We ran DD-r2SCAN + one-dimensional multiphonon theory with HSE06 coupling on the copper–vacancy complex (Cu(Zn)–V(O)) in B4 ZnO (net magnetization 1 μB (q = 0), 0 μB (q = -1)) (remark: one charge is never the lowest (negative U); the carrier changes its orbital on the way; from an extrapolated curve; other routes probably dominate; such values missed their lab check badly, and real capture can be far faster) and found that its direct multiphonon capture cross-section at 300 K (hole capture at charge -1) is 7e-20 cm².

We ran rev-vdW-DF2 on O at a subsurface interstitial site of Si-terminated TaSi2(10-12) (O adlayer at 9.8 at./nm² (10 at./cell), most weakly held atom buried at its energetically preferred site no more than 2.15 Å down, rest of the layer still on the surface) and found that its vibrational frequency of O in the fixed host (lowest of three modes) is 283 cm⁻¹, its vibrational frequency of O in the fixed host (middle of three modes) is 389 cm⁻¹ and its vibrational frequency of O in the fixed host (highest of three modes) is 764 cm⁻¹.

When AbC/AbC-stacked HfSSe over SnS2 (Se, Hf and S planes from the bottom up) (stacking listed bottom to top, anions in uppercase, layers strained to a common in-plane lattice constant) is calculated with rev-vdW-DF2 (remark: not checked against measurements), the electrostatic potential step (vacuum above minus below) is 93.1 mV, the interlayer shear mode of rigid layers is 18.9 cm-1 and the interlayer breathing mode of rigid layers is 31.7 cm-1.

When the gas-phase ligand exchange Ru(Me-amd)2(CO)2 + BCl3 → Ru(Me-amd)Cl(CO)2 + BCl2N(C(CH3)(NCH3))(CH3) (Me-amd: N,N'-dimethylacetamidinate) is calculated with ωB97M-V//ωB97X-D3(BJ) (remark: not checked against measurements), the transition-state enthalpy at 298 K (relative to the separated reactants, singlet path, step 2 of 2) is -40.7 kJ/mol.

We ran PBEsol ΔSCF on r2SCAN+rVV10 geometries on an N atom (in a molecule with no bond to the surface; bonded to 2 H and C; accepting an H bond from O, donating 2 H bonds to O) of intact adsorbed (3-aminopropyl)triethoxysilane on trimethylsilylated α-cristobalite SiO2(101) (2.4 OSiMe3/nm², 2.4 OH/nm²) (surface coverage 0.61 nm⁻²) (remark: not checked against measurements; one of several forms of this termination) and found that its core-level N 1s binding-energy shift (relative to N bonded to 2 H and C in gaseous APTES) is -0.69 eV.

When a C atom (bonded to 3 H and C) of gaseous butanethiol (BuSH) (free molecule) is calculated with CCSD(T) with a fixed core hole on r2SCAN+rVV10 geometries, the core-level C 1s binding-energy shift (relative to C bonded to 4 H in gaseous CH4) is -0.20 eV.

We ran ωB97M-V/SMD//B3LYP-D4 on the cleavage of the In–N bond by HCl in water for the InCl2(H2O)-NHIn(OH)2(H2O) cluster model of InN (1 M pre-complexed etchant, +3 explicit H2O, new metal-ligand bond forms first) (remark: this method missed its lab check; the metal has fewer neighbors than in many solids, so may react far more easily than its film; the metal may hold too few waters; ωB97M-V's barriers on metals are below measured ones; forms with a further bridge, which can be much lower, were left out) and found that its gas-phase electronic part of the Gibbs energy barrier at 25 °C is 44.0 kJ/mol, its continuum solvation part of the Gibbs energy barrier at 25 °C is 25.2 kJ/mol, its zero-point part of the Gibbs energy barrier at 25 °C is -3.8 kJ/mol, its thermal enthalpy part of the Gibbs energy barrier at 25 °C is -2.3 kJ/mol and its entropic (-TΔS) part of the Gibbs energy barrier at 25 °C is 3.6 kJ/mol.

We ran DFT-r2SCAN on an O atom (bonded to 2 Ga and 1 Zn; 3.15 Å from the defect) at an O vacancy holding two H (charge +2; as one H on metal and a hydroxyl; the missing O was bonded to 2 Ga and 1 Zn; nearest metals Ga at 1.8 Å, Ga at 1.9 Å, Zn at 2.6 Å, Zn at 3.2 Å and Ga at 3.4 Å) in a-In–Ga–Zn–O with cation ratio In:Ga:Zn = 1:3:6 (remark: such values missed their lab check; a learned potential made the glass) and found that its quadrupole coupling C_Q of ¹⁷O is 4.14 MHz and its field-gradient asymmetry η is 0.60.